Simulation summary

HSE06 hybrid DFT run on K2O3Sn2 [#92] finished: computed direct gap Eg^dir = 1.76 eV, computed band gap with SOC = 1.71 eV
HSE06 hybrid DFT run on Al2GeN4Zn [#31] finished: computed direct gap Eg^dir = 4.44 eV, computed band gap with SOC = 4.44 eV, calculated density = 4.74 g/cc, E_hull (compound itself excluded from the hull) = -2 meV/atom